Calculated properties

Y2MnSe4 (Fd-3m), (110) surface, ending in half a plane of YSe2 over YMnSe2, from the bulk band edges; r²SCAN+rVV10; ionization energy: 6.28 eV
zinc-blende ZnSe, In–vacancy complex (In_Zn–V_Se); HSE06 (remark: shallow levels aren't counted); highest stable charge: 3 e; lowest stable charge: -1 e
zinc-blende InP (F-43m), Sn on In's site next to Sn on In's site; HSE06 (remark: shallow levels aren't counted); only stable charge: 2 e
LaMgZn2 (Fm-3m), (111) surface, ending in Mg over Zn and, on the other side, ending in Zn over La; r²SCAN; mean surface energy: 1.09 J/m²; mean tensile surface stress averaged over directions: 0.5 N/m
monoclinic lanthanum tantalate; r²SCAN; energy above hull: 0.0 meV/atom; cohesive energy: 7.40 eV/atom; density: 7.78 g/cm³; formation energy with spin-orbit coupling: -3.519 eV/atom
La₂PdGa₁₀(1 0 1) surface (I4/mmm, No. 139), terminated by Ga over Pd; r²SCAN; work function: 4.02 eV
In₇AlSb₈(1 0 0) surface (F4̄3m, No. 216), terminated by a half-occupied layer of In over 4 Sb; r²SCAN+rVV10; outer atoms move out from slab middle (In): -1.41 Å
SrAu₂Al₂(1 0 0) surface (P4/nmm, No. 129), terminated by SrAu₂Al₂ over SrAu₂Al₂; r²SCAN; outer atoms move out from slab middle (Sr): 0.01 Å; outer atoms move out from slab middle (Au): -0.13 Å
YPt₅Al₂(1 0 3) surface (I4/mmm, No. 139), terminated by a half-occupied layer of Y over Pt; r²SCAN; work function: 3.70 eV
MgZn₃S₄ (P4̄3m, No. 215), S on the Zn site, defect formation energy minimized over growth conditions; r²SCAN with HSE06 band edges; formation energy with Fermi level in mid gap: 2.27 eV
Sc₄GeS₂ (Cmcm, No. 63), isolated Rh impurity; r²SCAN (remark: it replaces Ge); heat of solution at saturation: 0.44 eV; change of volume: -0.3 Å³ per solute atom
baddeleyite-type hafnium oxide, F–Lu complex (F_O–Lu_Hf); r²SCAN; binding energy (positive if they attract) (F_O(+1) + Lu_Hf(-1) → F_O–Lu_Hf(0)): 0.49 eV
CaCu5-type LaCu₅(101̄1) surface, terminated by a half-occupied layer of Cu over Cu and LaCu₂; r²SCAN; outer atoms move out from slab middle (Cu): -0.23 Å
Ba₂Hf₇O₁₆ (R3̄, No. 148), neutral Ba monovacancy, Ba-rich limit; r²SCAN; formation energy: 8.53 eV
diamond cubic silicon (Fd3̄m, No. 227), C–O complex (C_Si–Oᵢ); HSE06; net spin moment (charge 0): 0 μB
Zr3CoRu2 (P4/mmm), Co and Ru on each other's sites, charge: 0; r²SCAN; energy to exchange two nearby atoms: 0.05 eV
Ag2ScInO4 (P-3m1), In on Ag's site, in equilibrium with the phases into which the crystal would decompose; r²SCAN with HSE06 band edges (remark: further charges may be stable); formation energy with Fermi level at valence band top (charge +2): 0.84 eV; formation energy with Fermi level at valence band top (charge +1): 1.91 eV; formation energy with Fermi level at valence band top (charge 0): 3.36 eV
CmSi2 (I41/amd), (101) surface, ending in Cm over Si; r²SCAN; surface energy: 1.08 J/m²
GdV0.75Ga0.25O3 (Pnma), random alloy; r²SCAN+U; mixing energy: 1.5 meV/atom; interaction parameter: 0.039 eV per shared site; net spin moment: 1.10 μB/atom; density: 7.56 g/cm³; volume above Vegard's law: 0.0 %
NdYbS3 (Cmcm), (011) surface, ending in S over S, S and Nd2Yb2; r²SCAN; tensile surface stress averaged over directions: 1.1 N/m
Nb(S2)(P2S6) (Cmce); HSE06; calculated layer band gap: 2.35 eV
CrB-type ZrAl(0 0 1) surface (Cmcm, No. 63), terminated by ZrAl over ZrAl; r²SCAN; work function: 3.83 eV
HoAl3(BO3)4 (R32), Mg on Al's site; r²SCAN with HSE06 band edges (remark: further charges may be stable); unpaired electrons (charge 0): 1; unpaired electrons (charge -1): 0.00
monoclinic zirconia (P2₁/c, No. 14), La–Sc complex (La_Zr–Sc_Zr); PBE0 (remark: the host may rearrange around La_Zr–Sc_Zr(0)); transition level above valence band (0/-2): 1.79 eV
Sr₆Si₂O(0 0 1) surface (P2₁/c, No. 14), terminated by a half-occupied layer of O over 2 Sr; r²SCAN; surface energy: 0.63 J/m²
Pb₂SeI₂ (R3̄m, No. 166); r²SCAN+rVV10; exfoliation energy: 12.9 meV/Å²; exfoliation energy: 44 meV/atom; layer ionisation energy: 6.17 eV; layer electron affinity: 4.28 eV
La2Si3O9 (C2/m), (001) surface, ending in half a plane of O over 2 O and Si, from the bulk band edges; HSE06; ionization energy: 7.77 eV
Hf₆InN(112̄0) surface (R3̄, No. 148), terminated by Hf over Hf and Hf; r²SCAN; surface energy: 2.10 J/m²
BiSnSbO₆ (P3̄1c, No. 163), O monovacancy; r²SCAN with HSE06 band edges (remark: further charges may be stable); transition level above valence band (+2/0): 1.55 eV; transition level below conduction band (+2/0): 1.89 eV; transition level above valence band (0/-2): 3.03 eV; transition level below conduction band (0/-2): 0.42 eV
Tb₄PtGa₁₂(1 1 0) surface (Im3̄m, No. 229), terminated by 2 Ga over Tb₂Ga₂ and, on the other side, terminated by 2 Ga over Tb₂PtGa₂; r²SCAN; mean surface energy: 1.17 J/m²; mean tensile surface stress averaged over directions: 0.5 N/m
Cd₄BeS₅(1 0 0) surface (I4̄, No. 82), terminated by S over Cd and Cd; r²SCAN; filled surface states above valence top: 1.05 eV; tensile surface stress averaged over directions: 0.3 N/m
Sn₇GeO₁₆ (Immm, No. 71), neutral Sn monovacancy, Wyckoff 4j, x = 0.5, y = 0, z = 0.38, tin-rich growth; r²SCAN; change of net moment: 0.0 μB